Calculated properties

GGA-PBEsol predicts that aluminium orthovanadate (AlVO₄) (F4̄3m, cubic) has a mean electron effective mass of 3.29 m_e. rVV10 predicts that Pb3Bi2Te6 (R-3m) has a mean electron effective mass of 0.14 m_e. LDA predicts that Na2SnCd2Te4 (C2/m) has a mean electron effective mass of 0.24 m_e. HISS+SOC gives InGaAl₄P₂As₄ (Cm, monoclinic) (remark: doubtful) a mean electron effective mass of 0.31 m_e. WC predicts that ZnBiS₂Cl (C2/m, monoclinic) has a mean electron effective mass of 0.38 m_e. r²SCAN predicts that CsRbCdSnCl₆ (R3, rhombohedral) has a mean electron effective mass of 0.36 m_e. OFR2 predicts that ordered GeS₁.₅Se₀.₅ (Pm, monoclinic) (remark: doubtful) has a mean electron effective mass of 0.44 m_e. LAK predicts that scandium orthotantalate (ScTaO₄) (P2₁/c, monoclinic) has a mean electron effective mass of 0.70 m_e.